Formula  Case  Method  Remark  log K for binding at 25 °C
C3H2O4²⁻ coordination to aqueous [In(C3H2O4)(H2O)4]⁺ forming [In(C3H2O4)2(H2O)2]⁻ with loss of 2 H2O  ligand, in any protonation state: malonate  ωB97M-V/C-PCM//B3LYP-D4 with no outer waters  the same calculation in ωB97M-V/SMD missed its lab check; a structure keeps a stray imaginary mode  28.6
the aqueous equilibrium [AuI2]⁻ + I⁻ ⇌ [AuI3]²⁻  -  PBE0-D3(BJ)/SMD//B3LYP-D4 with 12 explicit outer waters  the same calculation in ωB97M-V/SMD missed its lab check; the method's mean absolute error on like measurements is 2.2 log units; a species often fell apart among outer waters  -5.8